Calculated properties

With r2SCAN on r2SCAN+rVV10 geometries, we obtain for an N atom (bonded to 2 C and Si) of gaseous (diethylamino)silane (SiH3(NEt2)) (isolated molecular species) a Bader charge of N (ground state) of -1.56 e and a Bader charge of N (with the core hole, counting its charge) of -1.34 e.
Calculations on the gas-phase reaction Sn(acnac)2 → Sn(acnac) + acnac (acnac: 4-methylamino-3-penten-2-onato) with ωB97M(2)//PBE0-D3(BJ) (remark: not checked against measurements) yield a bond dissociation enthalpy at 298 K of 335.6 kJ/mol.
Calculations on platinum substituting for molybdenum next to one hydrogen adatom in free-standing monolayer 2H-MoS₂ with r2SCAN+rVV10 (remark: not checked against measurements) yield a binding energy (positive if they attract) (between neutral defects) of 2.19 eV.
With HSE06 ΔSCF on r2SCAN+rVV10 geometries, we obtain for a C atom (bonded to 3 H and N; one of 8 alike) of intact adsorbed Zr(NMe2)4 on hydroxylated monoclinic HfO₂ (1̄11) facet with 2.3 terminal OH and 2.3 μ-OH groups per nm² (surface coverage 0.76 nm⁻²) (remark: its lab check passed, but had no case like this; at best metastable, as a reacted form is lower) a core-level C 1s binding energy (from the vacuum level of the adsorbate-free surface, calibrated to one measured line) of 290.12 eV.
With r2SCAN+rVV10//rev-vdW-DF2, we obtain for cyclo[CH₂CH₂CH₂CH₂CHCH]* → cyclo[CH₂CH₂CH₂CHCHCH]* + H* on Ru(101̄1) (remark: not checked against measurements) a reaction energy (each species adsorbed separately) of -0.68 eV.
Calculations on the gas-phase ion-pair formation e⁻ + CF3CH2OCF2CHF2 → CF3CH2OCF2⁺ + CHF2⁻ + e⁻ (parent molecule: 1,1,2,2-tetrafluoroethyl 2,2,2-trifluoroethyl ether) with PBE0-D3(BJ)//ωB97X-D3(BJ) (remark: not checked against measurements) yield a thermochemical threshold energy at 0 K of 10.94 eV.
Calculations on an O atom (in OH; bonded to H, and to C of the surface; accepting an H bond from O, donating an H bond to O) of reacted H2O2 (split into OH (on Si) and CH4O (with CH3 from the slab, with no bond to the surface)) on amorphous SiO₂ with a surface Si-CH₃ density of 4.1 nm⁻² (surface coverage 0.69 nm⁻²) with r2SCAN ΔSCF on r2SCAN+rVV10 geometries (remark: not checked against measurements; one small patch, and a learned potential made the glass; other products may be lower) yield a core-level O 1s binding-energy shift (relative to O bonded to H and O in gaseous H2O2) of -2.71 eV, an initial-state part of the O 1s shift (relative to O bonded to H and O in gaseous H2O2) of -1.44 eV and a final-state (screening) part of the O 1s shift (relative to O bonded to H and O in gaseous H2O2) of -1.27 eV.
Calculations on a Ga atom (in CH3Ga; bonded to C, and to 3 O of the surface) of the adsorbed product of the step O-H* + O-GaMe2* → (O)2GaMe* + CH4 (earlier: GaMe3 binds at O-H and loses Me as CH4) on amorphous InGaZnO₄ with 6.9 OH groups/nm² (surface coverage 0.86 nm⁻²) with HSE06 ΔSCF on r2SCAN+rVV10 geometries (remark: its lab check passed, but had no case like this; one small patch, and a learned potential made the glass; the surface is metastable, as it has a lower form; the product may have lower forms) yield a core-level Ga 2p3/2 binding-energy shift (relative to the substrate's own line) of 0.32 eV.
Calculations on the elementary step Ir(CH₂CHCH₂)(CH₂CCH₂)* + * → Ir(CH₂CHCH₂)* + CH₂CCH₂* on Ir(111) with optB88-vdW//rev-vdW-DF2 (remark: the same calculation in rev-vdW-DF2 missed its lab check) yield an activation barrier from the adsorbed reactant of 0.35 eV.
Calculations on wurtzite Al₀.₇₅Sc₀.₂₅N alloyed with La at 16.7% of the cation sites (relaxed lattice parameters and positions (zero stress), one Al₂₈Sc₁₂La₈N₄₈ SQS, no configurational averaging) with HSE06 yield a longitudinal sound speed along c at open circuit of 7.62 km/s.
Calculations on the gas-phase dissociative electron attachment e⁻ + InBr3(NHMe2) → InBr2(NHMe2) + Br⁻ with ωB97M-V//ωB97X-D3(BJ) (remark: not checked against measurements) yield a thermochemical threshold energy at 0 K of 0.25 eV.
With r2SCAN+rVV10, we obtain for Pca2₁ Hf₀.₅Zr₀.₅O₂ with 6.25% Co on cation sites, compensated by vacancies on 3.12% of O sites (cell relaxed to zero stress, single Hf₁₅Zr₁₅Co₂O₆₂ SQS, all units switched together via the tetragonal structure) (remark: this method missed its lab check; the tetragonal structure is distorted; real films switch at far lower fields) an intrinsic coercive field from the path's steepest slope (forward) of 11.5 MV/cm and an intrinsic coercive field from the path's steepest slope (backward) of 9.2 MV/cm.